monoclinic Ca₂MgMoO₆ (P2₁/c, #14) by DFT-HSE06 → calculated least direct gap 4.03 eV, calculated band gap with spin-orbit coupling 3.93 eV
orthorhombic HfTi₂N₂ (Immm, #71), (105) surface plane by DFT-r2SCAN → work function 3.12 eV
tetragonal Ba₃Ta₂O₇ (I4/mmm, #139) by DFT-r2SCAN → density 8.15 g/cm³, cohesive energy 6.58 eV/atom, states at Fermi level 0.23 per eV per atom
orthorhombic BiTiO₃Cl (Pnma, #62) by DFT-HSE06 → calculated band gap 4.10 eV
Ni6AlGe (P4/mmm) by DFT-r2SCAN → net magnetic moment 0.16 μB/atom
tetragonal Hf₅Te₄ (I4/m, #87), (120) surface plane by DFT-r2SCAN → surface energy 0.69 J/m2
hexagonal Ti₂AlN (P6₃/mmc, #194) by DFT-r2SCAN → energy of the cheapest swap of two unlike atoms 2.58 eV
cubic Y₁₆Zn₇CrS₃₂ (P4̄3m, #215) by r2SCANh → density 3.70 g/cm³, energy above competing phases 65 meV/atom
orthorhombic Lu₂ZrO₅ (Cmcm, #63) by DFT-HSE06 → calculated band gap 5.80 eV
orthorhombic lanthanum digermanide (LaGe₂) (Cmmm, #65), (111) surface plane by DFT-r2SCAN → adsorption energy of whole H2O in r2SCAN -0.93 eV
monoclinic Ag₁₃Ga₅ (Pm, #6) by DFT-r2SCAN → formation energy -0.01 eV/atom
orthorhombic Ti₄BN₂ (Cmcm, #63) by DFT-r2SCAN → net magnetic moment 0.00 μB/atom
tetragonal Zn₂GeSiP₄ (I4̄, #82) by DFT-HSE06 → calculated least direct gap 2.07 eV, calculated band gap with spin-orbit coupling 1.87 eV
triclinic RbSb₂Se₄ (P1̄, #2), (110) surface plane by r2SCAN+rVV10 → surface energy 0.31 J/m2
monoclinic neodymium arsenate (NdAsO₄) (P2₁/c, #14), Mn_As defect by the study of a defect in HSE06 (with r2SCAN's lattice and size correction) (remark: 4f levels left out) → defect's donor level by HSE06, below the conduction-band bottom 4.97 eV, defect's acceptor level by HSE06, above the valence-band top 3.11 eV, defect's deepest level by HSE06, from the nearer band edge 3.11 eV
hexagonal ErPdTl (P6̄2m, #189) by DFT-r2SCAN → density 12.32 g/cm³, energy above competing phases -2 meV/atom, states at Fermi level 0.72 per eV per atom
orthorhombic CuGaSeS (I2₁2₁2₁, #24), (110) surface plane by DFT-r2SCAN → surface energy 0.47 J/m2
ThOSe (P4/nmm) by DFT-r2SCAN → net magnetic moment 0.00 μB/atom
orthorhombic Ni₂HfGe (Cmcm, #63) by DFT-r2SCAN → formation energy -0.58 eV/atom
rhombohedral CdNiFe₄O₈ (R3m, #160) by r2SCAN+U → shear modulus 57 GPa, Young's modulus 153 GPa
trigonal Hf₃₆RhSn₁₈P₁₇ (P3̄m1, #164) by DFT-r2SCAN → shear modulus 32 GPa, Young's modulus 88 GPa
tetragonal CaGaN (P4/nmm, #129) by r2SCAN+rVV10 → mean surface energy of the equilibrium shape 0.88 J/m², share of the equilibrium shape on its main form of face 68 %, flatness of the equilibrium shape 1, elongation of the equilibrium shape 1.35, sphericity of the equilibrium shape 0.82, formation energy of a 5 nm particle -0.781 eV per atom
B-type yttrium oxide by DFT-HSE06 → calculated least direct gap 5.82 eV; vs experimental value: Y2O3 (cubic, Ia-3): band gap = 5.6 eV
trigonal copper(I) phosphate (Cu₃PO₄) (P3̄m1, #164) by DFT-HSE06 → calculated least direct gap 2.46 eV
hexagonal NiSe (P63/mmc) by r2SCAN+rVV10 → net magnetic moment 0.00 μB/atom
orthorhombic Sr₁₀Fe₁₀O₂₇ (Pmm2, #25) by DFT-r2SCAN → formation energy -2.33 eV/atom
Ba4Cu2Sc2O9 (Pmmm) by DFT-r2SCAN (remark: the magnetic order is undecided) → largest atomic moment 0.20 μB, magnetisation 0.02 T, size of the spin polarisation at Fermi level 85 %, lead of parallel spins over the best other order 0.0 meV per magnetic atom
monoclinic ZrNb₅C₅ (C2/m, #12), isolated Se solute atom by DFT-r2SCAN → heat of solution of Se on C's site 1.09 eV, heat of solution of Se on C's site at saturation 3.62 eV, change of volume by one atom of Se on C's site 11.6 Å³
ceria (CeO₂) by DD-r2SCANH with spin-orbit coupling → excess of the least direct gap over the band gap by DD-r2SCANH 0.13 eV
monoclinic HgSnSbAs (Cc, #9) by r2SCAN+rVV10 → net magnetic moment 0.00 μB/atom
monoclinic PbAl₂Ge₂O₈ (P2₁/c, #14) by r2SCAN+rVV10 → bulk modulus 43 GPa
half-Heusler MgNiSb by r2SCANh → formation energy -0.47 eV/atom